Simulation summary

Task: estimate the DFT-r2SCAN result for KTcO(PO4) in C2/m.
Answer: enthalpy of formation -2.15 eV atom⁻¹